| compound | space group | system | functional | result | experiment |
|---|---|---|---|---|---|
| InAl₃AsSb₃ | Amm2 | - | MACE-MPA-0 (machine-learned potential) | ΔE_f -0.20 eV per atom | - |
| V₄W₃ | R3̄m | - | DFT-r2SCAN | N(E) within ~0.2 eV of E_F 0.995 states/eV per atom | - |
| Sc3ZnS | Cmcm | - | DFT-HSE06 | N(E) within ~0.2 eV of E_F 0.324 states/eV per atom | - |
| MgHf₅ | P6̄2m | - | DFT-r2SCAN | volume per atom 22.0 A^3/atom | - |
| YAgAl | P6̄2m | - | N12 | N(E) within ~0.2 eV of E_F 0.628 states/eV per atom; ΔE (vs. Imm2 phase) 26.67 meV atom⁻¹ | - |
| GaBN₂ | P3m1 | under biaxial strain of +2% in the (0001) plane | DFT-PBEsol | total (electronic + ionic) dielectric constant 11.5 | - |
| copper aluminum sulfide (CuAlS₂) | R3̄m | - | PBEsol+U | hole effective mass m_h* harmonically averaged over directions 0.645 m₀ | CuAlS2 (I-42d): hole mass 1.1 m_e (single crystal, heavy holes, topmost valence band V1, from exciton translation mass 1.0-1.3, exciton reflectivity analysis) |
| BaHfTa2O8 | P-3m1 | - | vdW-DF-C09 | theoretical bandgap 4.45 eV | - |